Crystal & System & Theory & Remark & Gibbs energy of the product complex relative to the separated reactants (25 °C) [kJ/mol] \\
\hline
the aqueous cleavage of the Si-C bond of SiF3-C2H5 (a cluster model of a low-k film, as made or after a plasma) by HF2⁻ & 3 further explicit waters, etchant at 1 mol/L, associative path & ωB97M-V/C-PCM//B3LYP-D4 & this method missed its lab check & -100.6 \\
aqueous cleavage of the Si-H bond of Si(CH3)3-H (a cluster model of hydrogen-rich SiC or SiCO) by F⁻ & 3 additional explicit water molecules, 1 M etchant, associative mechanism & ωB97M-V/SMD//B3LYP-D4 & this method missed its lab check & 4.4 \\
the aqueous cleavage of the Si-O bond of SiF3-OSi(CH3)3 (a cluster model of a silylated oxide or low-k film) by water & 3 further explicit waters, in pure water, associative path & LC-ωPBE-D3(BJ)/SMD//B3LYP-D4 & this method missed its lab check & 22.5 \\
rupture of the Hf–O linkage of Hf(OSiH₃)₂(OH)–OSiH₃ (a molecular model of hafnium silicate) on reaction with H₃PO₄ in water & with 3 extra explicit water molecules and 1 M etchant, route where the new group first attaches to the metal & ωB97M-V/SMD//B3LYP-D4 & this method missed its lab check; includes the metal's uptake of water; the metal may hold too few waters; forms with a further bridge, which can be much lower, were left out & -60.1 \\
the aqueous cleavage of the Sn-O bond of Sn(OH)3-OSi(OH)3 (a cluster model of a silicate of Sn) by H2O2 (keeping its O-O bond) & 3 further explicit waters, etchant at 1 mol/L, a path on which the metal first binds the new group & ωB97M-V/C-PCM//B3LYP-D4 & this method missed its lab check; includes the metal's uptake of water; the metal may hold too few waters; forms with a further bridge, which can be much lower, were left out & -24.2 \\
the aqueous cleavage of the Ge-Ge bond of Ge(GeH3)(OH)2-GeH3 (a cluster model of germanium) by OH⁻ & 4 further explicit waters, etchant at 1 mol/L, associative path & ωB97M-V/C-PCM//B3LYP-D4 & this method missed its lab check & -0.5 \\
aqueous-phase Al–O bond scission by OH⁻ in the aluminum silicate model cluster [Al(OH)₃-OSi(OH)₃]⁻ & explicit solvation by 3 extra waters, 1 molar etchant, hydrolytic mechanism & ωB97M-V/C-PCM//B3LYP-D4 & this method missed its lab check; continuum solvation is poor at so high a charge; includes the metal's uptake of water; the metal may hold too few waters; forms with a further bridge, which can be much lower, were left out & 9.9 \\
NH₃-assisted aqueous-phase reaction Ge(OH)₃-GeH₃ + H2O (Ge–Ge cleavage, Ge cluster model) & 3 additional explicit water molecules, 1 M etchant, associative mechanism & ωB97M-V/SMD//B3LYP-D4 & this method missed its lab check & 33.3 \\
wet-etch step in which HF and H₃O⁺ in water jointly break the Zr-O bond of the ZrO₂ cluster model Zr(OH)F₂-OZr(OH)₃ & explicit solvation by 3 extra waters, 1 molar etchant in preassociated form, bond from metal to entering group formed first & PBE0-D3(BJ)/SMD//B3LYP-D4 & this method missed its lab check; includes the metal's uptake of water; the metal may hold too few waters; forms with a further bridge, which can be much lower, were left out & -127.5 \\
the aqueous cleavage of the Si-Si bond of Si(OH)F2-SiH3 (a cluster model of silicon) by HF & 3 further explicit waters, etchant at 1 mol/L, associative path & DLPNO-CCSD(T)/CBS//B3LYP-D4 plus ωB97M-V/SMD solvation & this method missed its lab check & -93.3 \\
Si-O bond breaking by aqueous H₃PO₄ etchant in a SiF₃-OB(OH)₂ cluster model of BSG (borosilicate glass) & 3 additional explicit water molecules, 1 M etchant, associative mechanism & LC-ωPBE-D3(BJ)/SMD//B3LYP-D4 & this method missed its lab check & 4.1 \\
the aqueous cleavage of the Si-Si bond of SiH(SiH3)2-SiH3 (a cluster model of silicon) by F⁻ & 2 further explicit waters, etchant at 1 mol/L, associative path & LC-ωPBE-D3(BJ)/SMD//B3LYP-D4 & this method missed its lab check & -10.9 \\
the aqueous cleavage of the Si-O bond of Si(CH3)3-OH (a cluster model of a low-k organosilicate) by acid hydrolysis with H3O⁺ & 3 further explicit waters, etchant at 1 mol/L, direct path with no adduct & PBE0-D3(BJ)/SMD//B3LYP-D4 & this method missed its lab check; a structure keeps a stray imaginary mode; probably too high, as the hydronium must stay beside the bond & 20.9 \\
aqueous cleavage of the Sn-O bond of Sn(OH)3-OZn(OH)(H2O)2 (a cluster model of an oxide of In, Ga, Zn or Sn, such as IGZO or ITO) by oxalic acid & with 3 extra explicit water molecules and 1 M etchant, route where the new group first attaches to the metal & ωB97M-V/C-PCM//B3LYP-D4 & this method missed its lab check; includes the metal's uptake of water; the metal may hold too few waters; forms with a further bridge, which can be much lower, were left out & -178.9 \\
aqueous-phase Al–O bond scission by HF₂⁻ in the aluminum silicate model cluster [Al(OH)₃-OSi(OH)₃]⁻ & with 3 extra explicit water molecules and 1 M etchant, route where the new group first attaches to the metal & PBE0-D3(BJ)/SMD//B3LYP-D4 & this method missed its lab check; continuum solvation is poor at so high a charge; includes the metal's uptake of water; the metal may hold too few waters; forms with a further bridge, which can be much lower, were left out & -11.0 \\
breaking of the Sn-O bond of Sn(OH)₃-OSi(OH)₃ by water in aqueous solution (a model cluster for tin silicate) & hydrolysis in pure water, 3 additional explicit water molecules & ωB97M-V/SMD//B3LYP-D4 & this method missed its lab check; includes the metal's uptake of water; the metal may hold too few waters; forms with a further bridge, which can be much lower, were left out & -29.0 \\
cleavage of the Si–N bond of the silicon nitride cluster model SiF₃-N(SiH₃)₂ by H₃PO₄ in aqueous solution & 4 additional explicit water molecules, 1 M etchant, associative mechanism & r²SCAN-D4/SMD//B3LYP-D4 & this method missed its lab check & -16.2 \\
aq. H₂O₂ oxidation of In(OH)₂(H₂O)-PH₂ (In-P bond, InP cluster model) & stepwise oxidation, etchant concentration 1 mol/L, no extra explicit H2O & LC-ωPBE-D3(BJ)/SMD//B3LYP-D4 & this method missed its lab check; includes the metal's uptake of water; the metal may hold too few waters & -324.7 \\
cleavage of the Si–O bond by HF in water for the SiF₃-OSiF₃ cluster model of SiO₂ & 3 additional explicit water molecules, 1 M etchant, associative mechanism & PBE0-D3(BJ)/SMD//B3LYP-D4 & this method missed its lab check & 2.6 \\
neutral Si–O bond hydrolysis in SiF₃–OSiH₃ (SiO₂ cluster model) in water & no added explicit waters, c(etchant) = 1 mol dm⁻³, via an associative pathway & LC-ωPBE-D3(BJ)/SMD//B3LYP-D4 & this method missed its lab check & 22.5 \\
H₃PO₄-promoted Si–N hydrolysis of the silicon nitride model cluster SiF₃-NHSi(OH)₃ in water & 3 additional explicit water molecules, 1 M etchant, associative mechanism & ωB97M-V/C-PCM//B3LYP-D4 & this method missed its lab check & -35.4 \\
the aqueous cleavage of the Si-O bond of SiF3-OSi(OH)3 (a cluster model of SiO2) by HF2⁻ & 4 further explicit waters, etchant at 1 mol/L, associative path & ωB97M-V/C-PCM//B3LYP-D4 & this method missed its lab check & -48.9 \\
breaking of the Sc-O bond in a cluster model of Sc₂O₃, Sc(OH)₂(H₂O)-OSc(OH)₂(H₂O), on reaction with HF₂⁻ in the aqueous phase & with 3 extra explicit water molecules and 1 M etchant, route where the new group first attaches to the metal & ωB97M-V/C-PCM//B3LYP-D4 & this method missed its lab check; includes the metal's uptake of water; the metal may hold too few waters; forms with a further bridge, which can be much lower, were left out & -152.9 \\
the aqueous cleavage of the Ge-Si bond of GeH2(OH)-SiH3 (a cluster model of SiGe) by NH2O⁻ & 3 further explicit waters, etchant at 1 mol/L, associative path & ωB97M-V/C-PCM//B3LYP-D4 & this method missed its lab check & -13.8 \\